* CuTaSe2 (P63mc, #186): HSE06 computed band-gap energy 0.28 eV
* LiAg3Si2O6 (Pca21, #29): HSE06 computed band-gap energy 2.31 eV
* Cu7Al (Fm-3m): r2SCAN computed band-gap energy 0.00 eV
* TaNbO5 (Cc): HSE06 computed band-gap energy 4.32 eV
* AlAsO4 (aluminum arsenate) (Cmmm, #65): HSEsol computed band-gap energy 3.86 eV
* LaCu2O4 (Ima2, #46): r²SCAN+U computed band-gap energy 0.59 eV
* MgInSbTe (R3m, #160): HSE06 computed band-gap energy 1.20 eV
* elpasolite Cs2KBiF6: HSE06 computed band-gap energy 6.32 eV